Simulation summary

non-crystalline In–Ga–Zn oxide with [In]:[Ga]:[Zn] = 10:1:1, In atom (bonded to 5 O; to 6 O without the defect; 2.31 Å from the defect) at an O vacancy (charge 0; the missing O was bonded to 2 In and 1 Ga; nearest metals Ga at 1.5 Å, In at 1.6 Å, In at 2.3 Å, In at 3.2 Å and In at 3.5 Å) | LAK on r2SCAN geometries (remark: such values missed their lab check, which had only other elements; a learned potential made the glass) | ¹¹⁵In C_Q: 226 MHz
the intermediate in the aqueous cleavage of the Sc-O bond of Sc(OH)2(H2O)-OSc(OH)2(H2O) (a cluster model of Sc2O3) by HCl, 3 further explicit waters, etchant at 1 mol/L, its parts already together, a path on which the metal first binds the new group; at this point: with the bond whole and a new group other than water on the metal | ωB97M-V/SMD//B3LYP-D4 | Wiberg bond index of the newly formed Sc–Cl bond: 0.59